First-principles data

Task: estimate the PET-MAD-S 1.6 (machine-learned potential) result for orthorhombic Hf3Rh2PdGaAl2 (space group No. 38).
Answer: enthalpy of formation -0.87 eV atom⁻¹

Q: What does optB88-vdW give for a (010) slab of orthorhombic Hf2ZrCN2 (space group No. 71) (11.4 Å slab) (remark: doubtful: it includes the strain energy of another functional's geometry)?
A: The E_surf is 1.98 J m⁻².

Task: estimate the PBEsol+DMFT result for Fe substituting for Mn in ScHfMn4 (space group F-43m) (1 in 16).
Answer: largest local d moment surviving at long times in the paramagnet 0.794 μB and maximum instantaneous local moment of a d shell 2.178 μB

Task: estimate the DFT (PBEsol) result for a (110) slab of tetragonal Ba2SrGa (space group No. 123) (8.7 Å slab).
Answer: density of states within about 0.2 eV of the Fermi energy 1.082 states/eV per atom

Task: estimate the DFT (PBEsol) result for hexagonal CaPt3Ga2 (space group No. 191).
Answer: stiffness matrix element C44 64.86 GPa, Poisson's ratio (Hill) 0.290, polycrystalline longitudinal sound velocity 4.555 km/s, shear sound speed (polycrystalline) 2.477 km/s and θD from elastic constants 316.7 K

Task: estimate the HSE06 hybrid DFT result for a (100) film of ScPd5Ag2 (about 8 Å thick ({110} on the underlying tetragonal axes)).
Answer: density of states within about 0.2 eV of the Fermi energy 0.299 states/eV per atom

Q: What does DFT-LDA give for a (010) slab of monoclinic NaSnF2Br (space group No. 11) (8.1 Å slab)?
A: The calculated energy gap is 3.25 eV.

Task: estimate the HSE06 hybrid DFT result for a (10-10) slab of trigonal Ba2TiMnSe6 (space group No. 164) (6.0 Å slab) (remark: not the ground state).
Answer: density of states within about 0.2 eV of the Fermi energy 0.179 states/eV per atom, spin polarization near the Fermi level 94.71 % and largest local spin magnetic moment μ_spin 3.622 μB